α-cristobalite SiO₂(101) surface with 4.9 single silanol groups per nm², band of the rock of CH3 bonded to C (mixed with the C-O stretch of O bonded to C and Hf; the 2nd highest in wavenumber of 5 such; 2 modes per cell) at the reacting site after the step O-H* + Hf(OiPr)4 → O-Hf(OiPr)3* + iPrOH, 1.6 nm² supercell by r2SCAN+rVV10 (remark: not checked against measurements; the product may have lower forms) -> IR intensity per cell with the field normal to the surface 5.7 km/mol